1. InAlPSb [#8]: DFT-PBEsol average volume per atom 27 Å^3/atom
2. CaZnGeSe$_4$ [#82]: DFT (r2SCAN) static dielectric constant 10
3. Ba$_5$AsP$_7$ [#8]: PET-OMat-S (machine-learned potential) formation energy per atom -0.8 eV atom⁻¹
4. Al$_4$N$_3$P [#215], at 16 GPa: DFT (r2SCAN) (remark: doubtful: two programs disagree under PBEsol) directionally averaged lattice thermal conductivity κ$_L$ at 300 K 106.2 W m-1 K-1, Tr(κ$_L$)/3 at 300 K with zero isotopic mass variance 106.3 W m-1 K-1
5. Ga2S2Te [I41md]: DFT (r2SCAN) a-axis lattice constant 7.130 Å, lattice constant c 10.22 Å, density 4.233 g/cc, mean bond length at the Te site for 2-fold coordination 2.562 Å
6. ordered In$_{0.75}$Ga$_{0.25}$Bi [#115]: vdW-DF2 density of electronic states g(E) within roughly 0.2 eV on either side of the Fermi level 0.246 states/eV per atom
7. Zr$_2$Co$_2$Au [#71]: DFT (LDA) density of electronic states g(E) within roughly 0.2 eV on either side of the Fermi level 0.956 states/eV per atom, largest local magnetic moment (spin contribution) 0.000 Bohr magnetons
8. IrSF [#156]: optPBE-vdW lowest optical phonon frequency at Γ (imaginary shown as negative) 212.6 cm^-1
9. AgCu$_2$PSe$_4$ [#121]: vdW-DF-cx (remark: without LO-TO splitting) top zone-centre optical mode 347 cm^-1
10. ZnSb2S [R3m]: HISS+SOC computed band-gap energy 1.0 eV
11. PdNi2AgSn2 [Cmmm], +2.4% biaxial strain in the (100) plane: BEEF-vdW density of electronic states g(E) within roughly 0.2 eV on either side of the Fermi level 0.557 states/eV per atom, ΔE vs. the undeformed cell 7.293 meV per atom, half-trace of the in-plane stress tensor (compression negative) 2.786 GPa
12. α-Ti [P63/mmc], -1% uniaxial strain along [0001]: PBEsol+DMFT largest persistent d-electron local moment in the paramagnet 0.117 Bohr magnetons, largest instantaneous d-shell magnetic moment 1.676 Bohr magnetons, quasiparticle mass enhancement factor m*/m$_b$ 1.200
13. Sn$_3$PbF$_4$Br$_4$ [#8]: r2SCAN+rVV10 harmonic mean of the directional hole effective masses 0.905 mₑ, highest Γ-point phonon frequency of the simulation cell 348.5 cm^-1, enthalpy of mixing ΔH$_{mix}$ from the P21/m end members SnFBr and PbFBr 0.492 meV per atom
14. ordered ZnS$_{0.8}$Te$_{0.2}$ [#160]: Stillinger-Weber (force field) G$_{VRH}$ 34.87 GPa, VRH Young's modulus 94.29 GPa, elastic constant C$_{11}$ 184.4 GPa, elastic constant C$_{12}$ 95.13 GPa, elastic constant C$_{13}$ 72.27 GPa, elastic constant C$_{33}$ 130.9 GPa
15. KRbNaInF$_6$ [#216]: PBEsol+D3 formation energy per atom -3.0 eV atom⁻¹
16. AuCuSb$_2$Se$_4$ [#82]: DFT-PBEsol formation energy per atom 0.1 eV atom⁻¹